Formula & Space group & Method & Shear modulus G [GPa] & Elastic modulus [GPa] & Transverse contraction ratio & Theoretical density [g/cm^3] & Bulk modulus [GPa] & Ranganathan–Ostoja-Starzewski anisotropy index \\
\hline
La3Au2Zn & P4/mmm & r2SCAN meta-GGA & 22.6 & 60.6 & 0.34 & 9.09 & 62.1 & 0.06 \\
Fe₂Co₄Ge₂C & I4/mmm, No. 139 & r2SCAN meta-GGA & 81.8 & 214 & 0.31 & 8.43 & 187 & 0.17 \\
CaIrAl & Pbcm, No. 57 & r2SCAN meta-GGA & 35.5 & 93.5 & 0.32 & 7.10 & 84.2 & 0.85 \\
TaCrGe & P6̄2m, No. 189 & r2SCAN meta-GGA & 91.1 & 229 & 0.26 & 11.1 & 151 & 0.66 \\